Computed values

According to HSE06, a nitrogen–nitrogen defect pair (N$_{\mathrm{O}}$–N$_{\mathrm{O}}$) in low quartz (SiO$_2$) (charge +1, spin 1/2, about C1 symmetry, nucleus: O with 2 Si at 1.59 to 1.63 Å, 2.74 Å from the atom with the most spin) has a smallest-magnitude principal value of the ¹⁷O hyperfine tensor of -3.23 MHz, an oxygen-17 hyperfine interaction tensor eigenvalue with the middle absolute value of -3.42 MHz, a ¹⁷O principal hyperfine coupling constant (largest in magnitude) of -9.87 MHz and a core contribution to the ¹⁷O Fermi contact term of 1.51 MHz.
According to HSE06, Fe on Hf's site in monoclinic HfO2 in P21/c (charge 0, spin 2, about C1 symmetry, nucleus: O with 1 Fe at 2.02 Å and 2 Hf at 2.06 to 2.12 Å, 2.02 Å from the atom with the most spin) (remark: the ground state is unsure) has a smallest-magnitude principal value of the ¹⁷O hyperfine tensor of -14.1 MHz, an oxygen-17 hyperfine interaction tensor eigenvalue with the middle absolute value of -16.9 MHz, a ¹⁷O principal hyperfine coupling constant (largest in magnitude) of -27.6 MHz and a core contribution to the ¹⁷O Fermi contact term of 5.29 MHz.